Calculated properties

| Compound | Symmetry | Method | Result |
|---|---|---|---|
| Cs2HgBr | Cmcm | r2SCAN+rVV10 | interband ε2 at 0.5 eV 1.9; interband ε2 at 0.75 eV 2.3; interband ε2 at 1 eV 3.1; interband ε2 at 1.25 eV 3.1; interband ε2 at 1.5 eV 3.2; interband ε2 at 2 eV 2.2 |
| La6RhIr2Pd | R3 | r2SCAN | interband ε2 at 3 eV 15; interband ε2 at 5 eV 7.7 |